| Crystal | Symmetry | Functional | Remark | E_form [eV/atom] | observed |
|---|---|---|---|---|---|
| ordered Al0.5Ga0.5Bi | P-4m2 | PBEsol | - | 0.09 | - |
| S4 Sn1 V1 | P-3m1 | PBE+rVV10L | doubtful: it includes the strain energy of another functional's geometry | -0.61 | - |
| As2 K1 Mn1 Rb1 | Cmcm | PBE | - | -0.32 | - |
| Al5 As3 Ga1 N3 | P3m1 | r2SCAN | - | -0.60 | - |
| Mg1 P4 Rh6 | P-6m2 | revPBE | doubtful: it includes the strain energy of another functional's geometry | -0.66 | - |
| alpha-quartz SiO2 | P3121 | r2SCAN+D3(BJ) | doubtful: it includes the strain energy of another functional's geometry | -3.07 | formation enthalpy = -910.94 kJ/mol, or -3.1471 eV/atom (alpha quartz) |
| NaCaNbBiO6 | F-43m | PBEsol | - | -2.03 | - |
| ZrTlAlAs2 | P-4m2 | PBE | - | -0.25 | - |